Calculated properties

With PET-OMat-S (machine-learned potential), we obtain for the Rh_{Ge} defect in A15 Nb3Ge (1 in 8) a substitutional energy of 0.26 eV.
Calculations on the WNiSi (001) surface (Pnma) (6.9 Å film) with DFT (r2SCAN) yield a surface energy of 2.77 J/m².
Calculations on ordered NbTe0.75Se0.25S (Pm) with rVV10 yield an atomic volume of 22.9 Å³ per atom.
With SevenNet-0 (machine-learned potential), we obtain for a neutral Sb-on-Cu antisite in CuSbF6 (R-3) (32-atom cell, from the pure elements) an energy of formation of -1.32 eV.
Calculations on the V_{Pb}^{0} defect (site 3 of 3) in Pb6SnS7 (Immm) (28-atom cell, from the pure elements) with DFT (PBEsol) (remark: doubtful: it relaxed to a cell whose proportions differ from the given one's by over 8%) yield an energy of formation of 1.84 eV.
Calculations on the Rh_{Cu} defect in ilmenite-type CuVO3 (R-3) (1 in 8) with DFT (r2SCAN) yield a total spin magnetic moment of the cell of 2 μB and a largest on-site spin moment of 0.620 μB.
With r2SCAN+SOC, we obtain for the As_{Ge} defect (5-fold site) in La2ScRh4Ge3 (C222) (1 in 9) a mean density of states in a window of roughly ±0.4 eV centred on EF of 0.578 states/eV per atom.
With DFT (r2SCAN), we obtain for the Ag_{Cd} defect (site 1 of 2) in ordered Cd0.75Zn0.25Te (P-4m2) (1 in 12) a unit cell dimension a of 4.507 angstrom, a c-axis lattice parameter of 13.08 angstrom, an average distance from the impurity site to the 4 nearest atoms of 2.769 angstrom and an atomic volume change ΔΩ/Ω0 of -0.832 %.
Calculations on the Al_{In}^{0} defect (site 2 of 2) in ScIn2AlO6 (R3) (40-atom cell, from the pure elements) with PET-OMat-S (machine-learned potential) yield an energy of formation of -3.05 eV.
With hybrid DFT (HSE06), we obtain for Ag2HgO4 (I41/a) a calculated maximum gap around the Fermi energy of 1.869 eV and a calculated energy gap between occupied and unoccupied states of 1.869 eV.
With DFT (PBEsol), we obtain for the Pt4Pd3Sb (100) surface (I4/mmm) (6.0 Å film) a work function Φ of 5.21 eV.
With r2SCAN+SOC, we obtain for the Ca5LaN4 (010) surface (C2/m) (5.4 Å film) a work function Φ of 2.30 eV.
Calculations on the Hf_{Gd} defect (6-fold site) in Gd7RuI12 (R-3) (1 in 14) with DFT (PBEsol) (remark: doubtful) yield a total spin magnetic moment of the cell of 92.75 μB and a largest on-site spin moment of 7.006 μB.
With DFT (r2SCAN), we obtain for Sc3Ga (Pm-3m) a formation energy per atom of -0.34 eV per atom.
Calculations on Ti6VMoC6N2 (Pm) with DFT (r2SCAN) yield an atomic volume of 9.8 Å³ per atom.
Calculations on the Mo_{Sb} defect (site 4 of 4) in Sb4Te3 (C2/m) (1 in 24) with rVV10 yield a total spin magnetic moment of the cell of 2.982 μB and a largest on-site spin moment of 2.141 μB.
Calculations on In5NAs3Sb (R3m) with PET-OMAD-S (machine-learned potential) yield a bulk modulus of 55 GPa.
With HSE12, we obtain for the Cu8Si (100) surface (I4/mmm) (15.0 Å film) a calculated band gap of 0.00 eV.
With PBEsol+D3(BJ), we obtain for the V_{Al}^{0} defect (site 1 of 2) in ordered Ga0.625Al0.375P (Pmm2) (32-atom cell) a calculated maximum gap around the Fermi energy of 0.925 eV and a calculated energy gap between occupied and unoccupied states of 0.000 eV.
With DFT (PBEsol), we obtain for the VSn2 (0001) surface (P6222) (9.7 Å film) (remark: doubtful) an average nearest-neighbour interatomic distance of 2.790 angstrom, a slab thickness between the outermost nuclei of 7.644 angstrom and a closest atom–atom distance of 2.713 angstrom.
Calculations on the V_{Ag}^{0} defect in Au2Ag (Cmcm) (36-atom cell) with HSE12 yield a mean density of states in a window of roughly ±0.4 eV centred on EF of 0.217 states/eV per atom.
Calculations on the Pb3Sn2Se4Te (11-20) surface (R3m) (8.6 Å film) with DFT (PBEsol) yield an electron affinity of 3.84 eV.
With HISS, we obtain for Co2Al3Si (Fd-3m) a mean density of states in a window of roughly ±0.4 eV centred on EF of 0.226 states/eV per atom, a GH of 118.4 GPa, a VRH Young's modulus of 291.7 GPa, an elastic constant C11 of 345.4 GPa, an elastic constant C12 of 98.90 GPa and an elastic constant C44 of 115.3 GPa.
Calculations on the Ba2TaS2Se2 (100) surface (I4/mmm) (11.9 Å film) with DFT (r2SCAN) yield an average nearest-neighbour interatomic distance of 2.696 angstrom, a slab thickness between the outermost nuclei of 9.897 angstrom and a closest atom–atom distance of 2.250 angstrom.